{"compound": "AlCu3Se4Tl2", "space_group": "#132", "method": "r2SCAN+rVV10", "calculated band gap [eV]": 0.79}
{"compound": "TiC on 1.8 nm HfO2 and 0.4 nm SiO2, cap plane with 1 Al, oxygen plane with 2 N, contact plane with 2 Hf and 2 Sc", "method": "VASP (PBE)", "threshold voltage [V]": 0.0391, "channel charge [10¹²/cm²]": 14.1, "effective work function [eV]": 4.23}
{"compound": "iridium (111) facet at a temperature of 180 °C and a strain of +1.8%", "method": "RPBE", "d-band centre [eV]": -2.04, "lowest exchange energy with the second layer [eV]": 0.00, "CO adsorption energy [eV]": -1.73}
{"compound": "Pb2Pt4Si", "space_group": "#139", "method": "r²SCAN", "net magnetic moment [μB per atom]": 0.00}
{"compound": "chalcopyrite AgGaS2", "space_group": "#122", "expt.": "formation enthalpy -302.8 kJ/mol (298 K, EMF)", "method": "HSE06+D3", "formation energy [eV per atom]": -0.63}
{"compound": "IrNiRh2", "space_group": "#99", "method": "r²SCAN", "remark": "the magnetic order is undecided", "net magnetic moment [μB per atom]": 0.15}
{"compound": "As2BaCaNa2", "space_group": "#129", "method": "r2SCAN+rVV10", "formation energy [eV per atom]": -1.01}
{"compound": "CeAsH", "space_group": "P63/mmc", "method": "r2SCAN+rVV10", "density [g/cm³]": 6.98, "energy above competing phases [meV/atom]": 33, "cohesive energy [eV/atom]": 4.36}